PET-MAD-S 1.6 (machine-learned potential) run on CaScS2 (space group P4/mmm) (remark: without LO-TO splitting) finished: maximum zone-center phonon frequency (no LO-TO splitting) = 332 cm^-1
PBEsol run on Na2MgTiSe4 (space group I-4, no. 82), P = 1 GPa (remark: doubtful: it relaxed to a cell whose proportions differ from the given one's by over 8%; without LO-TO splitting) finished: maximum zone-center phonon frequency (no LO-TO splitting) = 343 cm^-1